First-principles data

formula & system & method & remark & quadrupole coupling C_Q of ¹⁷O [MHz] & field-gradient asymmetry η \\
\hline
amorphous InGaZnO4 & O atom (bonded to 1 In and 2 Ga; 3.45 Å from the defect) at an O vacancy (charge +2; the missing O was bonded to 2 In and 1 Ga; nearest metals In at 2.3 Å, In at 2.5 Å, Ga at 3.0 Å, In at 3.2 Å and Ga at 3.4 Å) & DFT-r2SCAN & such values missed their lab check; a learned potential made the glass & 4.12 & 0.28 \\